[DFT-PBEsol] manganese iron germanide (MnFe2Ge) [#216], (1 1 0) slab, 7.9-Å-thick slab: magnetic moment = 1.64 μB/atom
[MS-B86bl] Ni2Cu3Ag3Al2 intermetallic [#6]: magnetic moment = 0.08 μB/atom
[DFT-HSE06] dysprosium nickel antimonide (DyNiSb2) [#129]: magnetic moment = 1.27 μB/atom
[PBEsol+SOC] hafnium titanium nickel silicide (HfTiNiSi3) [#38], (0 1 0) slab, 3.7-Å-thick slab: magnetic moment = 0.30 μB/atom
[DFT (LDA)] rhodium cobalt antimonide (Rh2CoSb) [#139], (1 0 0) slab, 5.9-Å-thick slab: magnetic moment = 0.50 μB/atom
[DFT-HSE06] manganese cobalt aluminum silicide (Mn2Co4AlSi) [#12]: magnetic moment = 1.28 μB/atom
[DFT-r2SCAN] calcium iron nitride (Ca2FeN2) [#12], (0 0 1) slab, 5.6-Å-thick slab (remark: not the ground state): magnetic moment = 0.60 μB/atom
[DFT-HSE06] thortveitite-type Tm2Si2O7 (remark: not the ground state): magnetic moment = 0.36 μB/atom
[DFT-HSE06] CoCu2Al4 intermetallic [#8], (0 1 0) slab, 4.1-Å-thick slab: magnetic moment = 0.26 μB/atom
[rMS-RPBEl] V4Mn3Mo intermetallic [#229] (remark: doubtful): magnetic moment = 0.09 μB/atom
[AM05] TiMnRhCo intermetallic [#216], (1 1 0) slab, 4.2-Å-thick slab: magnetic moment = 1.02 μB/atom
[DFT-PBEsol] potassium manganese chloride (KMnCl3) [#127], (1 0 0) slab, 10.3-Å-thick slab (remark: not the ground state): magnetic moment = 1.00 μB/atom
[DFT-PBEsol] Co4PtNi3 [R3m], (11-20) surface, 3.8 Å film: magnetic moment = 1.25 μB/atom
[WC] (1 1 0)-oriented L10 FeNi surface, 7.0-Å-thick slab: magnetic moment = 1.69 μB/atom
[DFT-HSE06] Ir6NiGa5 intermetallic, (001)-oriented slab, ~13 Å thick ({110} of the parent cubic lattice), outermost Ga replaced by In: magnetic moment = 0.13 μB/atom
[HSE12] Co3Ag intermetallic [#59]: magnetic moment = 1.54 μB/atom